With DFT (r2SCAN), we obtain for CuNi in Pmma a formation energy of 0.1 eV per atom. Calculations on Ta5NbC3 in P31m, no. 157 with SCAN+rVV10 yield a formation energy of -0.6 eV per atom.